Simulation summary

a shorted capacitor of wurtzite AlN (0001) between Ti-ended TiN(111) electrodes, 8 cation planes thick, rock-salt TiN strained to fit the film, abrupt single-domain model, with 2/3 N added for each outermost cation at its top interface, at the top electrode / TASK on r²SCAN+rVV10 geometries (remark: the same calculation in r2SCAN+rVV10 missed its lab check; an electrode reconstructed; includes any change in the interface's bonding) / electron barrier change ΔΦn upon polarization switching (away from the electrode minus toward it): 0.24 eV